Simulation summary

[r2SCAN] Co2AuZn3 [Cmmm]: formation energy from the elements = -0.04 eV per atom
[r2SCAN] La2TiZnAs2O2 [P-4m2]: formation energy from the elements = -2.13 eV per atom
[r2SCAN] LiPrGe2 [Pnma]: formation energy from the elements = -0.75 eV per atom
[r2SCAN] BiGa2SbO8 [Cmmm]: formation energy from the elements = -1.57 eV per atom
[r²SCAN+U] LiGaCrO4 [C2/c]: formation energy from the elements = -2.14 eV per atom
[r²SCAN+rVV10] Ba3ScP3 [P21/c]: formation energy from the elements = -1.39 eV per atom
[r²SCAN+rVV10] Rb2LiGaBi2 [Ibam]: formation energy from the elements = -0.50 eV per atom
[r²SCAN+rVV10] K2NaPaSe4 [P2/m]: formation energy from the elements = -1.56 eV per atom
[r²SCAN+rVV10] Ag5Te6 [C2/m]: formation energy from the elements = 0.04 eV per atom
[r2SCAN] Na3YbSi2O7 [P63/m]: formation energy from the elements = -2.81 eV per atom
[r²SCAN+U] Na2CuZnF6 [P21/c]: formation energy from the elements = -2.56 eV per atom
[r2SCAN] Mn6AlGe [P4/mmm]: formation energy from the elements = -0.17 eV per atom